Calculated properties

amorphous Al$_2$O$_3$ with 7.2 OH per 100 Å² of surface, isopropoxodimethylaluminium adsorbed on a full inhibitor layer of acetylacetone (enol) (bound by Hacac + OH* → C5H7O2* + H2O; 3.6 per nm²), less one molecule per cell,, supercell area 1.11 nm², p$_{gas}$ = 10 Pa / transition-state theory on optB88-vdW//r2SCAN+rVV10 (remark: not checked against measurements; a better pose may have been missed; one patch of a glass that a learned potential made; the slab has a lower form; with estimated vibrations) / log10(equilibrium coverage) of the molecularly adsorbed species at 250 °C, as a fraction of sites and with reactions neglected: -3.9